Computed values

Within DFT (LDA), monoclinic Mg₂CaK₂Te₄ (C2/m, No. 12) is found to have a formation energy of -1.20 eV/atom. Within DFT (r2SCAN), hexagonal Cu₂Pt₃Sr (P6/mmm, No. 191) is found to have a formation energy of -0.59 eV/atom. cubic Fe₅Zr (F4̄3m, No. 216) was studied in hybrid DFT (HSE06), where its formation energy equals -0.09 eV/atom. Within PET-OMAD-S (machine-learned potential), Zn4STe3 (Amm2) is found to have a formation energy of -0.46 eV/atom. Within DFT-PBEsol, Bi3SbO2S4 (Cm) is found to have a formation energy of -0.67 eV/atom. Within r2SCAN+rVV10, hexagonal Ru₃Ta (P6₃/mmc, No. 194) is found to have a formation energy of -0.19 eV/atom. Within AM05, rhombohedral Ga₂AgNaO₄ (R3̄m, No. 166) (1 + 1 superlattice) is found to have a formation energy of -1.41 eV/atom. ZrNb2MoS8 (P3m1) was studied in vdW-DF-cx (remark: doubtful: it includes the strain energy of another functional's geometry), where its formation energy equals -1.27 eV/atom. cubic PdTi₃ (Pm3̄n, No. 223) was studied in PET-MAD-S 1.6 (machine-learned potential), where its formation energy equals -0.36 eV/atom. Within DFT (LDA), orthorhombic SnMnSrSb (Cmcm, No. 63) (remark: doubtful: it includes the strain energy of another functional's geometry) is found to have a formation energy of -0.14 eV/atom. Within DFT (r2SCAN), tetragonal Al₂Ag₂La (I4/mmm, No. 139) is found to have a formation energy of -0.38 eV/atom. Within r2SCAN+rVV10, orthorhombic Sc₂GeO₅ (Cmc2₁, No. 36) is found to have a formation energy of -3.08 eV/atom. VMoS4 (Amm2) was studied in DFT (LDA) (remark: doubtful: it includes the strain energy of another functional's geometry), where its formation energy equals -1.07 eV/atom. Within hybrid DFT (HSE06), monoclinic Hg₂PbS₃ (Cc, No. 9) (remark: doubtful: it relaxed to a cell whose proportions differ from the given one's by over 8%) is found to have a formation energy of -0.28 eV/atom. tetragonal AlPd₂Ta (P4/mmm, No. 123) was studied in DFT (LDA), where its formation energy equals -0.62 eV/atom. tetragonal SnGa₂ZnAs₄ (I4̄2m, No. 121) was studied in hybrid DFT (HSE06), where its formation energy equals -0.36 eV/atom. Within DFT-PBEsol, tetragonal Sn₂Ru₂Ba (I4/mmm, No. 139) is found to have a formation energy of -0.21 eV/atom. Within TM, orthorhombic Al₅NAs₄ (Imm2, No. 44) (remark: doubtful: it includes the strain energy of another functional's geometry) is found to have a formation energy of -0.45 eV/atom. Within PET-OMat-S (machine-learned potential), tetragonal ZnCa₂SrBa (P4/mmm, No. 123) is found to have a formation energy of -0.03 eV/atom. tetragonal NiRu₂Ti (P4/mmm, No. 123) was studied in MACE-MPA-0 (machine-learned potential), where its formation energy equals -0.29 eV/atom. Within DFT (r2SCAN), trigonal Ga₂B₄As₃Sb₃ (P3m1, No. 156) is found to have a formation energy of 0.07 eV/atom. Within DFT (r2SCAN), LiScIrAs (F-43m) is found to have a formation energy of -0.86 eV/atom. hexagonal Al₃AgY₃Si₂ (P6̄2m, No. 189) was studied in DFT-PBEsol, where its formation energy equals -0.66 eV/atom. orthorhombic SrS₃ (Aea2, No. 41) was studied in WC, where its formation energy equals -1.08 eV/atom. Within vdW-DF3-opt1, Mg2CdZnSe3S (Cm) is found to have a formation energy of -1.00 eV/atom. tetragonal SnCuNi₂ (I4̄m2, No. 119) was studied in DFT (r2SCAN), where its formation energy equals -0.04 eV/atom. Within DFT (LDA), Cs2H4AsP (Imm2) (remark: doubtful: it includes the strain energy of another functional's geometry) is found to have a formation energy of -0.34 eV/atom. When AuSb2 (Pa-3) is measured, the formation enthalpy is -4.65 kcal/mol (298 K). orthorhombic AuSb₂ (Pnnm, No. 58) was studied in DFT-PBEsol, where its formation energy equals -0.06 eV/atom. tetragonal Zn₂CdMg₂S₅ (I4̄m2, No. 119) was studied in DFT (r2SCAN), where its formation energy equals -1.22 eV/atom. Within DFT (r2SCAN), Li3SbS4 (P-43m) is found to have a formation energy of -0.99 eV/atom. monoclinic ordered PbSe₁.₅S₀.₅ (Pm, No. 6) was studied in hybrid DFT (HSE06), where its formation energy equals -0.32 eV/atom. trigonal Ta₂SrO₆ (P3̄1m, No. 162) was studied in DFT (LDA), where its formation energy equals -3.34 eV/atom.